* wurtzite Zn0.67Mg0.33O with Sn on 4.17% of the cation sites and compensating vacancies on 4.17% of the cation sites, stress-free, one quasi-random Zn28Mg16Sn2O48 cell, uniform polarization reversal through the layered hexagonal structure: r²SCAN+rVV10 saddle-point volume per cation site 22.81 Å3, (c/a)_TS 1.351, calculated bandgap (at the transition state) 2.0 eV
* Gd-doped polar orthorhombic Hf0.5Zr0.5O2 (Pca2₁) with Gd on 12.5% of cation sites and charge-compensating vacancies on 3.12% of O sites, uniform cation-plane-crossing switching path through Pbcm (oxygen crosses), (001) film, ε_biax = -2%, one quasirandom Hf14Zr14Gd4O62 cell: r²SCAN+rVV10 (remark: 4f levels left out) saddle-point volume per cation site 33.48 Å3, calculated bandgap (at the transition state) 3.7 eV
* antipolar orthorhombic (Pbca) HfO2 with Mg on 3.12% of the cation sites and compensating vacancies on 1.56% of the O sites, clamped to the polar phase's (001) plane at +2% biaxial strain, in its own lowest orientation, one quasi-random Hf31MgO63 cell: r²SCAN+rVV10 unit-cell volume per cation site 33.52 Å3, mean in-plane stress (tensile positive) 7.0 GPa
* Ge,Ce-codoped polar orthorhombic Hf0.5Zr0.5O2 (Pca2₁) with 6.25% Ge and 6.25% Ce on the cation sites, 0 GPa, one Hf14Zr14Ge2Ce2O64 quasirandom supercell, spatially uniform +P to −P switching, cross-plane oxygen motion through Pbcm: r²SCAN+rVV10 saddle-point volume per cation site 32.90 Å3, calculated bandgap (at the transition state) 2.3 eV
* zinc blende ZnO with Li on 4.17% of the cation sites and Y on 4.17% of the cation sites, stress-free, one quasi-random Zn44Li2Y2O48 cell: r²SCAN+rVV10 unit-cell volume per cation site 23.70 Å3
* rs-Zn0.67Mg0.33O with 4.17 cation% Ca, zero stress, one Zn30Mg16Ca2O48 special quasirandom structure (SQS): r²SCAN+rVV10 unit-cell volume per cation site 19.31 Å3
* Ho-doped polar orthorhombic HfO2 (Pca2₁) with Ho on 6.25% of cation sites and charge-compensating vacancies on 1.56% of O sites, zero pressure, single Hf30Ho2O63 SQS realization, uniform (no nucleation or domain walls) switching through the tetragonal phase: r²SCAN+rVV10 (remark: the tetragonal structure is distorted; 4f levels left out) saddle-point volume per cation site 33.52 Å3, calculated bandgap (at the transition state) 4.4 eV
* La,Ta-codoped polar orthorhombic HfO2 (Pca2₁) with 6.25% La and 6.25% Ta on the cation sites, uniform cation-plane-crossing switching path through Pbcm (oxygen crosses), (001) film, ε_biax = 0%, one quasirandom Hf28La2Ta2O64 cell: r²SCAN+rVV10 saddle-point volume per cation site 33.11 Å3, calculated bandgap (at the transition state) 4.2 eV
* rs-GaN with 12.5 cation% Be and 12.5 cation% Si, zero stress, one Ga36Be6Si6N48 special quasirandom structure (SQS): r²SCAN+rVV10 unit-cell volume per cation site 18.01 Å3
* Sr-doped polar orthorhombic Hf0.5Zr0.5O2 (Pca2₁) with Sr on 3.12% of cation sites and charge-compensating vacancies on 1.56% of O sites, uniform switching with polar-spacer interchange, (001) film, ε_biax = +1%, one quasirandom Zr16Hf15SrO63 cell: r²SCAN+rVV10 saddle-point volume per cation site 34.62 Å3, calculated bandgap (at the transition state) 4.0 eV
* wurtzite-type ZnO containing 4.17 at.% substitutional sulfur on an anion basis, stress: 0, cell: Zn48O46S2, polarization switching: homogeneous, path: via layered hexagonal: r²SCAN+rVV10 saddle-point volume per cation site 23.00 Å3, (c/a)_TS 1.320, calculated bandgap (at the transition state) 1.2 eV
* GaN in the flat-layer P6_3/mmc-type hexagonal structure (planarity imposed), with Mg on 8.33% and Zr on 8.33% of cation sites, wz (0001) in-plane lattice, ε∥ = -2%, 1 SQS, Ga40Mg4Zr4N48: r²SCAN+rVV10 unit-cell volume per cation site 22.62 Å3, lattice parameter ratio c/a 1.644, mean in-plane stress (tensile positive) -28.0 GPa
* w-ZnS:Ca with Ca at 25% of cation sites, fully relaxed, one Zn36Ca12S48 SQS, lowest unconstrained polarization switching pathway found for 48 f.u.: r²SCAN+rVV10 saddle-point volume per cation site 43.29 Å3, (c/a)_TS 1.562, calculated bandgap (at the transition state) 2.6 eV
* planar-constrained hexagonal h-ZnO with 8.33% of the cations replaced by Be, wz (0001) in-plane lattice, ε∥ = -2%, 1 SQS, Zn44Be4O48: r²SCAN+rVV10 unit-cell volume per cation site 22.35 Å3, lattice parameter ratio c/a 1.709, mean in-plane stress (tensile positive) -16.3 GPa
* t-Hf0.25Zr0.75O2:Al (P42/nmc) with 12.5% Al on the cation sublattice and 3.12% charge-compensating V_O on the O sublattice, zero stress, one Zr21Hf7Al4O62 special quasirandom structure (SQS): r²SCAN+rVV10 (remark: the tetragonal cell is distorted, and is tetragonal only on average) unit-cell volume per cation site 32.84 Å3
* Be-doped polar orthorhombic Hf0.5Zr0.5O2 (Pca2₁) with Be on 3.12% of cation sites and charge-compensating vacancies on 1.56% of O sites, uniform cation-plane-crossing switching path through Pbcm (oxygen crosses), (001) film, ε_biax = -2%, one quasirandom Zr16Hf15BeO63 cell: r²SCAN+rVV10 saddle-point volume per cation site 32.34 Å3, calculated bandgap (at the transition state) 4.0 eV